DFT results

r2SCAN+rVV10 gives H2O adsorbed on amorphous Al2O3 with 7.2 F per nm² (coverage 0.90 per nm², intact) (remark: one small patch, and a learned potential made the glass; the surface is metastable, as it has a lower form; a bond of the surface opens) a shortest bond from adsorbate O to surface Al of 1.95 Å, a shortest hydrogen bond (O-H···F, from the adsorbate's H to the acceptor) of 1.94 Å and a largest change in O-H bond length on adsorption of 0.023 Å.